Simulation summary

Crystal & Symmetry & System & Theory & Remark & Smallest-magnitude principal value of the ¹⁷O hyperfine tensor [MHz] & ¹⁷O A-tensor eigenvalue of intermediate magnitude [MHz] & ¹⁷O A-tensor eigenvalue of largest magnitude [MHz] & A$_{iso}$^core(¹⁷O) [MHz] \\
\hline
baddeleyite-type hafnium oxide & - & In at the Hf position, charge +1, spin 1, about C1 symmetry, nucleus: O with 3 Hf at 2.04 to 2.16 Å, 2.65 Å from the atom with the most spin & HSE & a lower, rearranged state exists & 0.24 & 0.51 & -21.6 & 6.17 \\
α-quartz SiO2 & P3221 & C on O's site, charge +1, spin 1/2, about C1 symmetry, nucleus: O with 2 Si at 1.60 to 1.61 Å, 2.63 Å from the atom with the most spin & HSE & this charge is never the stable one & -22.3 & -22.6 & -30.7 & 1.54 \\